| Formula | Case | Theory | Remark | Result |
|---|---|---|---|---|
| otherwise clean germanium (001)-(2×1) surface | reaction CH3* + H* → CH4(g) (recombinative desorption) at facing atoms of two dimer rows (Ge-CH3 and Ge-H), slab model with a 2.56 nm² lateral cell | HSE06-D3(BJ)//r2SCAN+rVV10 | r2SCAN+rVV10 missed its lab check on barriers | reaction barrier 2.07 eV; reverse reaction barrier relative to the adsorbed product state 1.85 eV |
| α-cristobalite SiO2(101) with 4.9 OCH3 per nm² | etch step (*O)3Si(OCH3) + HF(g) + NH3(g) → (*O)2SiF(OCH3) + *OH + NH3(g) (HF breaking the Si-O back bond, with NH3 as the proton's relay), 1.63 nm² cell | HSE06-D3(BJ)//r2SCAN+rVV10 with a CCSD(T) cluster correction | r2SCAN+rVV10 missed its lab check on barriers | activation energy from the adsorbed state 1.05 eV; TS energy relative to isolated reactants 0.12 eV; activation barrier in the backward direction from an intermediate 0.19 eV |
| bare silicon (001) wafer surface, 2×1 reconstructed | reaction PH2C(CH3)3(g) → PHC(CH3)3* + H* (dissociative adsorption) at facing atoms of two dimer rows (bare Si and bare Si), slab model with a 2.36 nm² lateral cell | RPBE//r2SCAN+rVV10 | r2SCAN+rVV10 missed its lab check on barriers; a state with two lone dangling bonds may have a lower, spin-polarized form | activation energy from the adsorbed state 0.55 eV; ETS relative to separated reactants -0.28 eV; backward reaction barrier 0.80 eV |
| β-Si₃N₄(0001) with surface group densities of 6.0 nm⁻² for NH₂ and 6.0 nm⁻² for NH | etch step (*N)2(*NH)Ti(NH2) + HF(g) + H2O(g) → (*N)2(*NH)TiF + H2O(g) + NH3(g) (HF replacing NH2, with H2O as the proton's relay; Ti in place of the reacting Si atom), simulation box with 1.50 nm² in-plane area | r2SCAN+rVV10 | this method missed its lab check on barriers; a higher saddle may lie on the way; a proton is already shared or passed in the adsorbed state | activation energy from the adsorbed state 0.57 eV |